Calculated properties

- Si dangling bond (backed by two Si and one Ge) with added F near the interface of SiO2 on Si0.5Ge0.5(001) strained to Si, located in Si₀.₅Ge₀.₅, interface 2 at a distance of 0.8 Å: r²SCAN (remark: one site in one model; shallow levels aren't counted; a lower structure may be missing) charge state stable throughout the band gap of Si₀.₅Ge₀.₅ 0.00 e